Computed values

Zr3VCN3 (P4/mmm) by DFT-PBEsol (remark: not the ground state) → bulk modulus 259 GPa
CrFe₅Pd₂ (I4/mmm) by rVV10 (remark: doubtful) → elastic constant C13 99.60 GPa, elastic constant C33 192.7 GPa, elastic constant C44 110.3 GPa, largest spin moment on one atom 2.328 μB, magnetocrystalline anisotropy (positive for an easy axis) 0.108 meV/atom, magnetocrystalline anisotropy per volume (positive for an easy axis) 1.363 MJ/m³
SrRuO₃ (P6₃mc), at 20 gigapascals by DFT (r2SCAN) → density of states within about 0.2 eV of the Fermi level 0.666 states/eV per atom
Si₅CSn₄ (R3m), (112̄0) in-plane biaxial strain of -1% by DFT (r2SCAN) → lattice constant c 49.36 Å, density 4.498 g/cm³, mean distance to the nearest neighbour 2.392 Å, shortest distance from Sn to its first shell of neighbours 2.201 Å, longest distance from Sn to its first shell of neighbours 2.584 Å, strain normal to the (11-20) plane 0.597 %
Sr₂HfNiO₆ (P4/mmm) by PET-OMat-S (machine-learned potential) (remark: without LO-TO splitting) → highest zone-center phonon frequency 654 cm⁻¹
BaScGeF (P4/nmm) by SevenNet-0 (machine-learned potential) → elastic constant C44 27.71 GPa, Poisson's ratio (Hill average) 0.340, longitudinal speed of sound in a polycrystal 4.301 km/s, transverse speed of sound in a polycrystal 2.119 km/s, elastic Debye temperature 241.6 K
Mn₃CoNi₁₂ (P4/mmm) by DFT-PBEsol → net magnetic moment 1.13 μB per atom
CaMn2Sb2 (P-3m1) by LDA (VWN) (remark: not the ground state) → net magnetic moment 1.13 μB per atom
HgMg2Zn2STe4 (P1) by hybrid DFT (HSE06) → calculated smallest direct gap 1.940 eV
Zr₂NbSb (Ama2) by PET-OMAD-S (machine-learned potential) (remark: without LO-TO splitting) → highest zone-center phonon frequency 234 cm⁻¹
BaFe₂Se₄ (I4/m) by r2SCAN+rVV10 (remark: not the ground state) → net magnetic moment 0.86 μB per atom
NdNi₄Cu (Cmmm), (001) biaxial strain, ε∥ = +1.5%, ε⊥ = 0 by PET-OMat-S (machine-learned potential) → energy relative to the unstrained cell 5.793 meV/atom, mean in-plane stress, positive in tension 4.207 GPa
In₃Se₄ (R3̄m), at 1 gigapascals by HSE06+D3(BJ) → volume 23.6 Å³ per atom
Mn₂FeRh₂CoAl₂ (P4̄m2) by PET-OMat-S (machine-learned potential) → lowest optical phonon at the zone centre (negative if imaginary) 114.6 cm⁻¹
CsTlHg₂Sb₂ (P3̄m1) by DFT (r2SCAN) → elastic constant C44 11.78 GPa, Poisson's ratio (Hill average) 0.293, longitudinal speed of sound in a polycrystal 2.377 km/s, transverse speed of sound in a polycrystal 1.286 km/s, elastic Debye temperature 129.0 K
Au₈Ag₂InGa (C2/m), chemically ordered, C2/m by HISS → density of states within about 0.4 eV of the Fermi level 0.235 states/eV per atom
Sr4Cu4TeSSe4 (P-1) by DFT (r2SCAN) → hole mass (harmonic mean over directions) 0.427 m_e
Cu₂GaVS₄ (I4̄) by DFT (r2SCAN) → largest spin moment on one atom 1.888 μB
AgPt₂CoAl₄ (Cmmm) by DFT (r2SCAN) → density of states within about 0.2 eV of the Fermi level 0.345 states/eV per atom
MnCo₅P (P4/mmm) by MACE-MPA-0 (machine-learned potential) → lowest optical phonon at the zone centre (negative if imaginary) 146.8 cm⁻¹
Pd₃Au₂In₂ (C2/m) by PET-OMat-S (machine-learned potential) → shear modulus (Hill average) 25.81 GPa, Young's modulus (Hill average) 72.37 GPa, Poisson's ratio (Hill average) 0.402, longitudinal speed of sound in a polycrystal 3.520 km/s, transverse speed of sound in a polycrystal 1.426 km/s, elastic Debye temperature 184.7 K
CrRh₆Au (P4/mmm) by DFT-PBEsol → elastic constant C13 192.5 GPa, elastic constant C33 405.3 GPa, elastic constant C44 158.6 GPa, largest spin moment on one atom 0.698 μB, Poisson's ratio (Hill average) 0.277, longitudinal speed of sound in a polycrystal 5.896 km/s
RhBiSe (P2₁3) by B3PW91 → calculated band gap 1.36 eV
C6H2Cl2O4 (P21/c), at 6 GPa by PET-OMat-S+D3(BJ) (machine-learned potential) → lowest optical phonon at the zone centre (negative if imaginary) 88.84 cm⁻¹
Ni₃Te₄ (R3̄m) by MACE-MPA-0 (machine-learned potential) → bulk modulus 56 GPa
MnCr₆Ga₆ (Immm) by DFT (r2SCAN) (remark: doubtful) → density of states within about 0.4 eV of the Fermi level 0.578 states/eV per atom, spin polarisation near the Fermi level 15.82 %
C₆H₄ClNO₂ (P1̄), at 4.5 gigapascals by HISS → calculated smallest direct gap 4.726 eV, hole mass (harmonic mean over directions) 4.466 m_e
TiTa₂Ge₂ (P4/mbm) by TM → density of states within about 0.2 eV of the Fermi level 0.327 states/eV per atom
SnCl₃Br (Pmn2₁), at 0.5 gigapascals by PBEsol+D3(BJ) → calculated smallest direct gap 3.004 eV
W₂Si (P3̄1m), (0001) in-plane biaxial strain of -1% by DFT (r2SCAN) → density of states within about 0.2 eV of the Fermi level 0.391 states/eV per atom, energy relative to the unstrained cell 2.171 meV/atom, mean in-plane stress, positive in tension -1.709 GPa
TaW2Al (Fm-3m) by DFT (r2SCAN) → volume 16.1 Å³ per atom
Co₂Cu₇ (P3̄1m) by DFT-PBEsol (remark: without LO-TO splitting) → highest zone-center phonon frequency 253 cm⁻¹